Simulation summary

Calculations on FeCo2Al3 (P4/mmm, No. 123) with DFT (PBEsol) yield a mean density of states in a window of roughly ±0.2 eV centred on EF of 0.592 states/eV per atom, a spin polarization around the Fermi energy of -45.14 % and a maximum local spin moment of 0.433 Bohr magnetons.
With r2SCAN meta-GGA, we obtain for Al_Cu in tetragonal spinel GeCu2O4 (1-in-8 replacement) an a-axis lattice constant of 5.622 angstrom, a c lattice constant of 9.195 angstrom, a mean distance between the dopant and its 4 nearest neighbours of 1.873 angstrom and a change in cell volume per atom of -4.361 %.
With r²SCAN+SOC, we obtain for a neutral Au-on-Nb antisite (site 2 of 7) in Nb13Au3 (Amm2) (32-atom cell, Nb-rich) (remark: doubtful: it includes the strain energy of another functional's geometry) a defect formation energy of 0.36 eV.
With HSE06 hybrid DFT, we obtain for the (100) surface plane of orthorhombic LaVO3 (8.2 Å thick film) (remark: not the ground state; doubtful) a theoretical energy band gap of 2.04 eV. Experiment gives bulk LaVO3 (Pnma) an optical gap of 1.0 eV (indirect absorption edge, approximate).
Calculations on the (11-20) surface of HgSnS (P3m1) (7.9 Å film) with HSE12 yield a theoretical energy band gap of 1.72 eV.
With r²SCAN+D3(BJ), we obtain for N_O (site 2 of 7) in BaCdP2O7 (P-1, No. 2) (1-in-28 replacement) (remark: doubtful) a theoretical maximum gap around the Fermi energy of 2.640 eV.
Calculations on CdHgZn2Te4 (I-4) with PET-OMat-S (machine-learned potential) yield a G_Hill of 17.44 GPa, a Young's modulus (Voigt–Reuss–Hill average) of 45.34 GPa, a maximum phonon frequency at Γ (simulation cell) of 166.9 cm^-1, an alloy formation enthalpy from the I-42d parent compounds HgZnTe2 and CdZnTe2 of 0.615 meV per atom, a Poisson's ratio (Hill) of 0.300 and a polycrystalline P-wave velocity of 3.182 km/s.
With DFT-LDA, we obtain for the (110) surface plane of Y3Cu4Si2 (C2/m, No. 12) (7.6 Å thick film) a mean density of states in a window of roughly ±0.2 eV centred on EF of 0.626 states/eV per atom.